1. adsorbate-free Si(001)-2×1 with SB steps in the rebonded configuration, reaction AsH2C(CH3)3(g) → AsHC(CH3)3* + H* (dissociative adsorption) at two neighbouring rebonded atoms at a step's foot (bare Si and bare Si), cell cross-section 4.73 nm² parallel to the surface: transition-state theory on r²SCAN+rVV10 (remark: this method missed its lab check on barriers; other bonds change too; the steps were kept buckled, though a level form with spins is lower in some methods) log10 of the rate constant in s⁻¹ from the adsorbed state at 400 °C 11.5, log10 of the rate constant in s⁻¹ from the adsorbed state at 600 °C 11.8, log10 of the rate constant in s⁻¹ from the adsorbed state at 800 °C 12.0, log10 of the rate constant in s⁻¹ from the adsorbed state at 1000 °C 12.2
2. hydroxylated (101) face of α-cristobalite (SiO2) bearing 4.9 Q³ silanols per nm², etch step (*O)3SnF + HF(g) → (*O)2SnF2···*OH (HF adding across the Sn-O back bond; Sn in place of the reacting Si atom), computational cell spanning 1.63 nm² in the surface plane: transition-state theory on r²SCAN+rVV10 (remark: this method missed its lab check on barriers; a lower adsorbed state, with the proton already passed, may exist) log10 of the rate constant in s⁻¹ for reaction from the adsorbed state at 25 °C 8.3, log10 of the rate constant in s⁻¹ for reaction from the adsorbed state at 250 °C 10.3, log10 of the rate constant in s⁻¹ for reaction from the adsorbed state at 600 °C 11.4
3. otherwise H-covered Si(001)-2×1, with its top layer of Ge, reaction SiHCl* → Si* + HCl(g) (elimination from an adsorbed fragment; the group's Cl leaves with one of its own H atoms) bridging the two atoms of one dimer (Ge and Ge), 2.36 nm² cell: transition-state theory on HSE06-D3(BJ)//r²SCAN+rVV10 (remark: not checked against measurements) log10 of the rate coefficient for crossing the barrier, in s⁻¹, at 400 °C -5.4, log10 of the rate coefficient for crossing the barrier, in s⁻¹, at 600 °C -1.0, log10 of the rate coefficient for crossing the barrier, in s⁻¹, at 800 °C 1.8, log10 of the rate coefficient for crossing the barrier, in s⁻¹, at 1000 °C 3.7